Calculated properties

Q: What does HSE06 give for an Al atom (bonded to 5 O at 1.84 to 1.93 Å; 4.0 Å from the defect's centre; 5.0 Å into the amorphous Al2O3 from the other interface) at interstitial H (charge +1; 4.9 Å into the amorphous Al2O3 from the interface) in a stack of amorphous HfO2 on an amorphous Al2O3 substrate (remark: one small model of the interface)?
A: The intrinsic-atomic-orbital (IAO) charge of Al (ground state) is 1.33 e.

Q: What does HSE06 give for an Al atom (bonded to 4 O at 1.77 to 1.88 Å; 2.0 Å from the defect's centre; 2.8 Å into the amorphous Al2O3 from the interface at the Ga face (0001) of Al0.25Ga0.75N) at an O vacancy (charge +1; spin moment 1 μB; 3.0 Å into the amorphous Al2O3 from the interface at the Ga face (0001) of Al0.25Ga0.75N) in a stack of Al2O3 on Al0.25Ga0.75N(0001) (remark: one small model of the interface; the glass has partly ordered)?
A: The intrinsic-atomic-orbital (IAO) charge of Al (ground state) is 1.15 e.

Task: estimate the HSE06 result for an Al atom (bonded to 5 O at 1.82 to 2.06 Å; 2.3 Å from the defect's centre; 5.5 Å into the amorphous Al2O3 from the other interface) at an O vacancy (charge +2; 4.2 Å into the amorphous Al2O3 from the interface) in a stack of amorphous Al2O3 on an amorphous In3GaZn2O8 substrate (remark: one small model of the interface; includes a wider rearrangement of the stack; an unsure alignment).
Answer: intrinsic-atomic-orbital (IAO) charge of Al (ground state) 1.34 e